hexagonal Fe6Ge2B (P-62m, no. 189) was studied in Meep, on r²SCAN, where its wire grid polarizer contrast ratio at 248 nm equals 33.8 dB and its wire-grid transmittance T at λ = 248 nm equals 44 %.
orthorhombic MgCoZn (Imma, no. 74) was studied in phonons alone in PBEsol, with the spins held in order, at 300 K, where its phonon-limited electron MFP at room temperature equals 5.6 nm and its intrinsic (phonon-limited) resistivity ρ at room temperature equals 31.77 μΩ cm.
orthorhombic Rb2CuTaTe4 (Fddd, no. 70) was studied in HSE06, where its calculated band gap equals 2.09 eV.
Within r²SCAN, the (120) surface of MgZn4Se5 (I-4) is found to have an ionization energy of 6.07 eV.
LiV3O6 (R3) was studied in r²SCAN+U (remark: without LO-TO splitting), where its maximum zone-center phonon frequency (no LO-TO splitting) equals 702 cm^-1.
cubic ordered W0.5Mo0.5 (Fd-3m, no. 227) was studied in r²SCAN, where its average volume per atom equals 15.8 A^3/atom.
Within r²SCAN, tetragonal Ba4In2Te2Se5 (P4/mbm, no. 127) is found to have a r2SCAN-BTE κ_l ∥ a at room temperature of 0.84 W/mK, a κ_lat,b (300 K, BTE, r2SCAN) of 0.84 W/mK, a c-axis lattice thermal conductivity at room temperature from the Boltzmann transport equation with r2SCAN of 0.83 W/mK, a Λ_50 at room temperature (phonon BTE, r2SCAN) of 16.9 nm, an average lattice thermal conductivity κ_L at room temperature without isotope scattering (Boltzmann transport equation, r2SCAN) of 0.85 W/mK and a Γ_4ph/Γ_total of heat-carrying phonons at room temperature (r2SCAN, BTE) of 10.1 %.
Within r²SCAN, with independent particles, L12 Fe3Ga (Pm-3m) is found to have an Im(ñ) of the film at 365 nm of 2.70 and a n_film(365 nm) of 1.74.
rhombohedral Ho3FeO6 (R-3, no. 148) was studied in r²SCAN, where its Λ_50 at room temperature (phonon BTE, r2SCAN) equals 98.5 nm and its Γ_4ph/Γ_total of heat-carrying phonons at room temperature (r2SCAN, BTE) equals 3.2 %.
MgZn2-type HfAl2 was studied in r²SCAN+rVV10, where its formation enthalpy equals -0.51 eV/atom.
Within r²SCAN+rVV10, a (213)-oriented tetragonal NbAu3 surface (I4/mmm, no. 139) is found to have a work function φ of 4.92 eV.
Within r²SCAN, cubic Zr6Rh7Al16 (Fm-3m, no. 225) (remark: the magnetic order is undecided) is found to have a highest magnetic moment on any atom of 0.17 μB, a spontaneous magnetization of 0.06 T and an abs((N_↑ − N_↓)/(N_↑ + N_↓)) at E_F of 9 %.
V3O6(AsO4) (P-4m2) was studied in r²SCAN+U, where its magnetization M equals 0.00 Bohr magnetons per atom.
orthorhombic Hg3F2 (Fdd2, no. 43) was studied in r²SCAN+D4, where its calculated band gap equals 0.24 eV.
Within Boltzmann equation in PET-OMat, on a structure that the potential relaxed and DFT didn't, rhombohedral Sr3ScGaO6 (R-3c, no. 167) (temperature: 300) is found to have a proportion of lattice thermal conductivity due to interband phonon tunnelling at room temperature (Boltzmann transport, machine-learned interatomic potential) of 15.11 %, a fraction of the scattering of heat-carrying phonons arising from four-phonon (4ph) processes at room temperature in a Boltzmann transport calculation with a machine learning interatomic potential (MLIP) of 5.6 %, a Λ at κ_cum/κ_L = 0.5 (MLP-based phonon BTE, 300 K) of 15.2 nm, a lattice contribution to the a-axis thermal conductivity at room temperature (MLFF + BTE) of 3.82 W/mK, a lattice thermal conductivity along the b axis at room temperature from the Boltzmann transport equation with a machine-learning potential of 3.82 W/mK and a MLIP-based BTE lattice thermal conductivity along c at room temperature of 6.91 W/mK.
orthorhombic K2CuAs (Cmcm, no. 63) was studied in HSE06, where its magnetization M equals 0.00 Bohr magnetons per atom.